Compound, Symmetry, System, Functional, Remark, Mean electron mass [electron masses]
tetragonal InCs₂H₅, "P4/mmm, no. 123", -, BLYP, -, 0.42
cubic CSe₂, "Pa3̄, no. 205", pressurized to 0.5 GPa, rVV10, -, 1.57
orthorhombic PdK₂F₃Cl, "Amm2, no. 38", -, SCAN, doubtful, 1.63
triclinic TeSe₃O, "P1, no. 1", +3% axial strain in the [010] direction, r2SCAN, "doubtful: the cells may differ in a second way, such as a distortion that only some of them made, so their differences needn't come from the stated change", 1.04
trigonal Mg₆Cd₂S₅Te₃, "P3m1, no. 156", -1% (0001) biaxial strain, r2SCAN, -, 0.29
CO2, Pbcn, at 4.5 GPa, HSE06+D3, -, 0.76
stolzite (WPbO₄), -, "under uniaxial strain of +1% in the [001] direction, other dimensions fixed", LDA, -, 0.93
triclinic C₄H₄TlI₃N₂, "P1̄, no. 2", pressurized to 2 GPa, rVV10, doubtful, 0.98
tetragonal Mg₄NaPAs₂, "P4/mmm, no. 123", -, HSE06, -, 0.38
orthorhombic ZnCu₂I₄, "Fmm2, no. 42", -, r2SCAN, -, 0.26
tetragonal HfBaN₂, "P4/nmm, no. 129", -, HSE06, doubtful, 0.31
orthorhombic GaInSc₃N₅, "Imm2, no. 44", -, mBJ, -, 0.47